Crystal; Space group; System; Theory; Remark; Result
monoclinic BeZnSe2; Cm; uniaxial [010] strain of -0.8%; r2SCAN meta-GGA; -; "directional harmonic mean hole mass ⟨1/mh*⟩⁻¹ 0.372 m0; strain energy 0.462 meV atom⁻¹; uniaxial tensile stress (negative in compression) -0.855 GPa"
CuMn2InTe4; I-42m; -; MS-PBEl; -; "directional harmonic mean hole mass ⟨1/mh*⟩⁻¹ 0.495 m0; maximum local spin moment 4.334 Bohr magnetons"
monoclinic C6H9InF3NO; P21/c; -; DFT-LDA; doubtful; directional harmonic mean hole mass ⟨1/mh*⟩⁻¹ 8.084 m0
rhombohedral Ca4N2HBr; R-3m; -; r2SCAN meta-GGA; doubtful; directional harmonic mean hole mass ⟨1/mh*⟩⁻¹ 3.772 m0
SrO; P63/mmc; +2% biaxial strain in the (11-20) plane; DFT (PBEsol); -; "directional harmonic mean hole mass ⟨1/mh*⟩⁻¹ 0.756 m0; 50th-percentile optical transition energy 7.976 eV; strain energy 7.567 meV atom⁻¹; average in-plane normal stress (+ tensile, − compressive) 3.728 GPa"
FeNb2S6; Cm; -1.6% uniaxial strain along [010]; r2SCAN+D3(BJ); doubtful: two programs disagree under rVV10; directional harmonic mean hole mass ⟨1/mh*⟩⁻¹ 3.363 m0
MgCN2; R-3m; -3% uniaxial strain along [0001]; DFT (PBEsol); -; "directional harmonic mean hole mass ⟨1/mh*⟩⁻¹ 1.159 m0; strain energy 10.43 meV atom⁻¹; uniaxial tensile stress (negative in compression) -10.03 GPa"
monoclinic K3Rb3H4F2; C2; -; BLYP+D3; -; directional harmonic mean hole mass ⟨1/mh*⟩⁻¹ 1.540 m0